## strontium titanium tin oxide (SrTi₂SnO₆) (#225)
PBEsol results
electron band mass: 0.58 m_0

## hafnium zirconium oxide (HfZrO₄) (#7), P = 12 GPa
GLLB-SC results
remark: doubtful
electron band mass: 1.96 m_0

## LaCo₃B₄O₁₂ (#155)
PBEsol results
electron band mass: 1.72 m_0

## sodium palladium carbide (Na₂PdC₂) (#164), P = 5 GPa
optB88-vdW results
electron band mass: 0.20 m_0

## W₂Mo₂Se₇Te (#6)
rev-vdW-DF2 results
remark: doubtful
electron band mass: 0.61 m_0

## HfSiC₂ (#6)
PBE results
electron band mass: 0.79 m_0

## Sn2CO6 (C222)
LDA results
electron band mass: 0.43 m_0

## In2SiF6 (Fm-3m)
SCAN results
electron band mass: 0.54 m_0

## HfZr₂SiO₈ (#47)
PBEsol results
electron band mass: 0.56 m_0

## pyrochlore La₂Ti₂O₇, +1% (001) biaxial strain
r²SCAN results
electron band mass: 0.95 m_0

## KBSi₂O₆ (#19), +1.5% [001] uniaxial strain
r²SCAN results
electron band mass: 0.52 m_0

## TiSiC₂ (#186)
BLYP results
electron band mass: 0.73 m_0